Within r²SCAN, Sr3HoRhO6 [R-3c] is found to have an E(VB) − E(VB−1) of 0.00 eV.
Within r²SCAN, AlZrRh2 [I4/mmm] is found to have a R(450 nm) of 39 %, a R(550 nm) of 45 %, a R(633 nm) of 48 % and a R(650 nm) of 50 %.
LaAuZn2 [F-43m] was studied in r²SCAN, where its CIELAB lightness L* equals 84, its CIELAB a* equals 0.00, its yellowness (b*) equals 21 and its C* (CIELAB color) equals 21.
Within r²SCAN, Mg14MnCu [P-6m2] is found to have a resistivity × MFP, worst axis of 16.3 ×10⁻¹⁶ Ω m² and a current spin polarisation P of 26 %.